compound & space group & system & theory & remark & result \\
\hline
Si$_{0.5}$Ge$_{0.5}$(100)-(2×1):H surface (initially one H per dimer atom) with HF added at a coverage of 4.9 nm⁻² & - & recoil ejection of GeH2SiF3 from the surface, outward momentum normal to the surface imparted to the entire GeH$_{2}$SiF$_{3}$ moiety, attached via 1 Ge–Si bond with its Ge lying 1.66 Å beneath the topmost atom, 1.22 nm² simulation cell, 0 K & r²SCAN & on a coarse k-mesh that may miss the band edges & calculated electronic band gap of the surface slab before the recoil impulse 1.93 eV \\
near-interface oxygen vacancy in a-Al$_{2}$O$_{3}$/a-SiO$_{2}$ & - & 5.2 Å into the amorphous Al2O3 from interface 1, total charge 0, reaction: among the atoms of the O vacancy + H2, a step that breaks Al-O, Al-H, Al-H, Al-O, Al-H and Al-O and forms Al-O, Al-O, Al-O and Al-H & r2SCAN+rVV10 & one path at one site in one model; the products have a lower arrangement; the end differs between HSE06 and r2SCAN; not checked against measurements & energy difference between final and initial states, E$_{f}$ − E$_{i}$ 0.62 eV \\
Al$_{2}$O$_{3}$ on (0001) Al$_{0.25}$Ga$_{0.75}$N & - & Al atom (bonded to 4 N at 1.89 to 1.92 Å; 3.7 Å from the defect's centre; 4.1 Å into the Al0.25Ga0.75N from the interface at the N face (000-1) of Al0.25Ga0.75N) at interstitial H (charge +1; 5.4 Å into the Al0.25Ga0.75N from the interface at the N face (000-1) of Al0.25Ga0.75N) in a stack & r2SCAN ΔSCF on HSE06 geometries & atoms' shifts narrowly missed their lab check; one small model of the interface; the glass has partly ordered; the frozen core made Al's shifts 12% off in test molecules & change in the same atom's Al 2p binding energy on introducing the defect 0.40 eV \\
Cl-doped 2H-MoSe$_{2}$ (P63/mmc, 6.25% of Se sites substituted, 2.0×10²¹ cm⁻³) & - & bulk layered host, neutral dopants in periodic supercell geometry, lattice held at undoped r2SCAN+rVV10 values, site sym. 3m, w/o SOC & r2SCAN on r2SCAN+rVV10 geometries & not checked against measurements; another form is close in energy, and other methods may prefer it & calculated average position of the spin-majority impurity-derived gap band with respect to the valence band top 0.90 eV; calculated lower edge of the spin-up (majority) impurity band in the bandgap relative to E$_{V}$ 0.55 eV; calculated top of the majority-spin in-gap impurity band relative to the VBM 1.33 eV; occupancy of the majority-spin in-gap impurity band 77 %; fraction of the majority-spin in-gap impurity band localized on Cl 7 %; weight of the majority-spin in-gap impurity band on the neighbors of Cl 79 % \\
a-GaZnO (Ga:Zn = 5:1) & - & Ga atom (bonded to 4 O; 3.16 Å from the defect) at interstitial H (charge -1; as a hydroxyl; nearest metals Ga at 2.4 Å, Ga at 2.5 Å, Ga at 2.9 Å, Ga at 3.0 Å and Ga at 3.2 Å) & LAK on r2SCAN geometries & such values missed their lab check; a learned potential made the glass; metals trap two of the electrons; includes a lasting rearrangement of the glass & ⁷¹Ga quadrupolar coupling constant C_Q 8.9 MHz \\
clean Ge(100)-p(2×2) surface with asymmetric dimers & - & C atom (bonded to 2 O and C, and to Ge of the surface) of intact adsorbed CF3COOH, surface coverage 0.78 nm⁻² & r2SCAN ΔSCF on r2SCAN+rVV10 geometries & - & C 1s binding energy (referenced to the vacuum level of the adsorbate-free surface, calibrated to one measured line) 291.55 eV \\
α-cristobalite SiO2(101) with 4.9 single silanols per nm² & - & surface O atom (bonded to H and Si, and to Ga of the adsorbate; 0.1 Å above the adsorbate-free surface's top heavy atom) beside intact adsorbed GaMe2(OiPr), coverage 0.61 per nm² & r2SCAN ΔSCF on r2SCAN+rVV10 geometries & its lab check passed, but had no case like this & O 1s binding energy (referenced to the vacuum level of the adsorbate-free surface, calibrated to one measured line) 539.44 eV; O 1s BE shift from the substrate signal 1.47 eV; initial-state term of ΔE$_{B}$(O 1s) relative to the substrate line 1.28 eV; ΔBE_final(O 1s) vs. substrate peak 0.19 eV \\
a-InGaZnO$_{4}$ (6.9 OH/nm²) & - & band of the Si-O stretch of OH bonded to Ga and Si (one mode per cell) at the reacting site after the step O-SiH2(NHtBu)* + H2O → O-SiH2(OH)* + tBuNH2 (earlier: SiH2(NHtBu)2 binds at O-H and loses NHtBu as tBuNH2), 1.2 nm² supercell & GGA-PBEsol & not checked against measurements; one small patch, and a learned potential made the glass; the product may have lower forms; rough, from few k-points & IR intensity per cell summed over both in-plane directions 43 km/mol \\
ZnTe & F-43m & Ge on Zn's site, in its lowest form at each charge & HSE & not checked against measurements & (2+/+) double donor level above the valence band 0.53 eV; pressure coefficient of ε(+2/+1) − E$_{V}$ -4 meV/GPa; rate of change with pressure of E$_{C}$ − E$_{T}$ for the (+2/+1) level 114 meV/GPa \\
TiAlN2 & I41/amd & Br trapped at a vacancy of Ti, Br next to 6 N and 3 Ti and 1 Al, one Al atom moved from its own site to a site of Ti, including the vacancy's formation, Br taken from HBr with release of H2, removed Ti referred to the pure element & r2SCAN+rVV10 on rescaled r2SCAN geometries & not checked against measurements & E$_{sol}$ (no ZPE) 10.44 eV; ΔE$_{sol}$ (with r2SCAN ZPE correction) 10.46 eV \\
an O vacancy near the interface of amorphous SiO2 on β-Ga2O3(-201) & - & 5.1 Å into the amorphous SiO2 from interface 1, total charge 0, reaction: Si-Si + HF → Si-F + H-Si & r2SCAN+rVV10 & one path at one site in one model; an end point may not be fully relaxed; not checked against measurements & barrier for the forward reaction 1.33 eV; E$_{TS}$ − E$_{FS}$ 2.96 eV; energy difference between final and initial states, E$_{f}$ − E$_{i}$ -1.63 eV \\
amorphous InGaZnO_x (In/Ga/Zn molar ratio 4/1/1) & - & O atom (bonded to 2 In and 1 Ga; 2.51 Å from the defect) at an O vacancy (charge +2; the missing O was bonded to 2 In and 1 Zn; nearest metals Zn at 1.9 Å, In at 1.9 Å, In at 2.3 Å, In at 3.1 Å and In at 3.2 Å) & r²SCAN & not checked against measurements; a learned potential made the glass; without the cell's charged background, about 0.2 eV higher per unit of positive charge; with the core hole its sign may differ & initial-state chemical shift of the O 1s binding energy from its mean in the defect-free film 0.00 eV; initial-state chemical shift of the O 1s XPS binding energy from the same atom's defect-free value 0.17 eV \\
V$_{2}$AlC & P6$_{3}$/mmc & vacancy-mediated Rh diffusion, Al-site substitutional–vacancy pair, vacancy also on the Al site & RPBE on r2SCAN geometries & not checked against measurements; activation energies built on it missed their lab check & E$_{m}$ in the (001) plane 0.92 eV; highest transition-state energy among the impurity hops, referenced to the ground-state impurity–vacancy complex 0.92 eV \\
the reaction CH3CH(CH3)OH* → CH3C(CH3)OH* + H* on Ru(0001) precovered with 1.3 dmbd per nm² & - & 1.59 nm² cell, dmbd: 2,3-dimethylbutadiene & harmonic transition-state theory on optB88-vdW//rev-vdW-DF2 & the same calculation in rev-vdW-DF2 missed its lab check on clean surfaces' barriers; any barrier to entering the layer is left out; may be too fast, as any rise to the separated fragments isn't counted & base-10 logarithm of the reaction probability per incident gas molecule at 300 °C, if not blocked by the layer -2.9 \\
gas-phase protolysis MoHCp(CO)3 + HCOOH → MoH(HCOO)(CO)3 + CpH & - & - & transition-state theory with Eckart tunneling on PBE0-D3(BJ)//ωB97X-D3(BJ) & the same calculation in ωB97M-V missed its lab check on rates & log₁₀ of the rate coefficient in cm³ molecule⁻¹ s⁻¹ at 100 °C in the high-pressure limit -37.5; log₁₀ of the rate coefficient in cm³ molecule⁻¹ s⁻¹ at 200 °C in the high-pressure limit -32.8; log₁₀ of the rate coefficient in cm³ molecule⁻¹ s⁻¹ at 300 °C in the high-pressure limit -29.6; log₁₀ of the rate coefficient in cm³ molecule⁻¹ s⁻¹ at 400 °C in the high-pressure limit -27.4 \\
unsupported 6-cation-layer slab model of the rutile (P42/mnm) SnO$_{2}$ (110) surface & - & (2×1) surface supercell, unpassivated, 2 Al_Sn + 1 V_O per 43 Å², dopants in the top cation layer & r2SCAN+rVV10 & not checked against measurements & solution energy (taking up corundum and giving off rutile SnO2) 0.824 eV per Al; change in vacuum-level offset upon doping (face nearer the dopants minus far face) 0.05 eV \\